Q: What does r2SCAN+rVV10 give for Janus SnSSe (P3m1)?
A: The m_e* is 0.37 m0.

Q: What does BLYP give for orthorhombic CaSrZr2O6 (Amm2)?
A: The m_e* is 0.88 m0.

Q: What does DFT (PBE) give for rhombohedral K4ZnAsP (R3m)?
A: The m_e* is 0.25 m0.

Q: What does DFT-LDA give for B2GaAl2P5 (R3m)?
A: The m_e* is 0.37 m0.

Q: What does DFT (PBEsol) give for orthorhombic Hf2SiGeO8 (Immm)?
A: The m_e* is 0.38 m0.

Q: What does DFT (PBEsol) give for cubic La3YAl4O12 (Im-3m)?
A: The m_e* is 0.51 m0.

Task: estimate the DFT (PBE) result for a 2D slab of monoclinic ordered W0.5Mo0.5O2 (Cm) (1 layer).
Answer: m_e* 0.42 m0

Q: What does optB88-vdW give for In3Se2S (Cm)?
A: The m_e* is 0.10 m0.

Task: estimate the vdW-DF-C09 result for a sheet of alpha-PtO2 (P-3m1) (3 layers).
Answer: m_e* 0.93 m0

Q: What does DFT (PBE) give for Zn6SSe5 (Cm)?
A: The m_e* is 0.10 m0.

Task: estimate the PBE+D3(BJ) result for rhombohedral Cs2LiGaCl6 (R-3m).
Answer: m_e* 0.81 m0

Task: estimate the PBE+D3(BJ) result for Ga2SeS (P3m1).
Answer: m_e* 0.15 m0

Task: estimate the r2SCAN meta-GGA result for orthorhombic Si2CSn (Pmn2_1).
Answer: m_e* 0.31 m0

Task: estimate the rev-vdW-DF2 result for a 2D slab of monoclinic WTeSe (C2/m) (1 layer).
Answer: m_e* 0.34 m0

Task: estimate the r2SCAN meta-GGA result for monoclinic SnWO5 (Cm).
Answer: m_e* 1.75 m0

Q: What does revPBE+D3(BJ) give for Cu2InGaO4 (P-3m1) (remark: doubtful: the gap is so narrow that the bands may be inverted)?
A: The m_e* is 0.44 m0.

Task: estimate the DFT-LDA result for a 2D slab of hexagonal GaS (gallium monosulfide) (P-6m2) (1 layer).
Answer: m_e* 0.49 m0

Q: What does GLLB-SC give for monoclinic SnPtS4 (P2/m)?
A: The m_e* is 0.49 m0.

Task: estimate the DFT-LDA result for a 2D slab of rhombohedral BiSbTe3 (R3m) (1 layer).
Answer: m_e* 0.09 m0

Task: estimate the DFT-LDA result for trigonal ScGe2SbS5 (P3m1) (remark: doubtful).
Answer: m_e* 0.76 m0

Q: What does DFT (PBE) give for monoclinic Cs4BiNbBr3Cl9 (Cm) (remark: doubtful)?
A: The m_e* is 4.78 m0.

Q: What does DFT-LDA give for Ge4S2SeTe (Pm)?
A: The m_e* is 0.31 m0.

Task: estimate the DFT (PBE) result for monoclinic Ga5AlP5N (Cm) (remark: doubtful: the gap is so narrow that the bands may be inverted).
Answer: m_e* 0.11 m0

Task: estimate the DFT (PBEsol) result for monoclinic InGaScAl3N6 (Cm).
Answer: m_e* 0.24 m0